Calculated properties

- Ag₆CaPb₂ [P4/mmm]: MACE-MPA-0 (machine-learned potential) wavenumber of the lowest-lying optical phonon at the Brillouin zone centre (negative if imaginary) 42.12 cm^-1
- SrAg6As2 [P4/mmm]: GGA-PBEsol formation energy -0.3 eV/atom
- BeHgZn3Te5 [Imm2]: GGA-PBEsol transverse elastic wave velocity in the polycrystal 1.942 km s⁻¹, ΘD (elastic) 212.7 K
- HfNi₂Si₂ [I4/mmm], -0.75% uniaxial deformation along [100]: vdW-DF2 electronic DOS in a window of about ±0.2 eV centered on the Fermi energy 0.542 states/eV per atom, energy difference ΔE with respect to the unstrained lattice 0.394 meV/atom, longitudinal stress in uniaxial tension (+) or compression (−) -1.022 GPa